First-principles data

formula	system	functional	remark	result
shorted capacitor of polar (Pca21) Hf0.5Zr0.5O2 (001) on Ti-ended TiN(111) and under Nb-ended NbN(111)	8 cation planes thick, ordered alloy, rock-salt TiN and rock-salt NbN strained to fit the film, abrupt single-domain model, polarization counted from cubic fluorite, polarized away from the top interface, at the interface that the polarization points toward	r²SCAN+rVV10	not checked against measurements; an electrode reconstructed; the film became distorted at an interface; the film reconstructed here	N_contacts/A for O(film)–Ti(electrode) 22.7 per nm²; minimum distance between O in the film and Ti in the electrode 2.09 angstrom; average length of interfacial contacts between O atoms of the film and Ti atoms of the electrode 2.18 angstrom; N_contacts/A for Hf(film)–Ti(electrode) 12.6 per nm²; minimum distance between Hf in the film and Ti in the electrode 2.87 angstrom; average length of interfacial contacts between Hf atoms of the film and Ti atoms of the electrode 3.27 angstrom
first transition state in the aqueous cleavage of the Si-O bond of Si(OH)3-OPO(OH)2 (a cluster model of phosphosilicate glass) by two HF	3 further explicit waters, etchant at 1 mol/L, its parts already together, associative path; at this point: Si-F forms and H transfer	ωB97M-V/SMD//B3LYP-D4	-	WBI of the Si–O bond to the leaving group 0.62; net atomic charge of the silicon centre from intrinsic atomic orbitals 1.93 e; q_IAO(leaving O) -0.97 e; Wiberg bond order (WBO) of the forming silicon–fluorine bond 0.23